Calculated properties

Task: estimate the HSE06 on r2SCAN geometries result for an O atom (bonded to 1 In and 3 Zn; 3.33 Å from the defect) at an O vacancy holding one H (charge +1; as H on metal; the missing O was bonded to 1 In and 2 Zn; nearest metals Zn at 2.0 Å, Zn at 2.2 Å, In at 2.5 Å, Zn at 3.0 Å and In at 3.1 Å) in amorphous In-Ga-Zn-O (In:Ga:Zn = 2:1:3) (remark: such values missed their lab check; a learned potential made the glass).
Answer: ¹⁷O quadrupolar coupling constant C_Q 2.00 MHz

Q: What does r2SCAN meta-GGA give for an O atom (bonded to 1 In, 1 Ga and 1 Zn; 2.25 Å from the defect) at interstitial H (charge +1; as a hydroxyl; nearest metals Zn at 2.5 Å, Zn at 2.5 Å, In at 2.7 Å, Ga at 2.9 Å and Zn at 3.0 Å) in amorphous In-Ga-Zn-O (In:Ga:Zn = 1:3:6) (remark: such values missed their lab check; a learned potential made the glass; the structure isn't a minimum in HSE06)?
A: The ¹⁷O quadrupolar coupling constant C_Q is 3.97 MHz and the quadrupolar asymmetry parameter η_Q is 0.25.

Task: estimate the LAK on r2SCAN geometries result for an O atom (bonded to 4 Zn; 3.21 Å from the defect) at interstitial H (charge -1; as a hydroxyl; nearest metals Zn at 2.2 Å, Ga at 2.3 Å, Zn at 2.5 Å, Zn at 2.6 Å and Zn at 2.7 Å) in amorphous GaZnO_x (Ga/Zn = 1/5) (remark: such values missed their lab check; a learned potential made the glass; metals trap two of the electrons, and in HSE06 such forms are almost never as stable as charge +1; includes a lasting rearrangement of the glass).
Answer: ¹⁷O quadrupolar coupling constant C_Q -3.00 MHz

Q: What does LAK on r2SCAN geometries give for an O atom (bonded to 2 Ga and 1 Zn; 3.87 Å from the defect) at an O vacancy holding two H (charge +2; as one H on metal and a hydroxyl; the missing O was bonded to 2 Ga and 1 Zn; nearest metals Ga at 1.8 Å, Ga at 1.9 Å, Zn at 2.3 Å, Zn at 2.7 Å and Zn at 3.6 Å) in amorphous Ga-Zn oxide (Ga:Zn = 1:2) (remark: such values missed their lab check; a learned potential made the glass)?
A: The ¹⁷O quadrupolar coupling constant C_Q is 5.19 MHz.